[DFT-PBEsol] ZrTe2, freestanding sheet: work function = 4.92 eV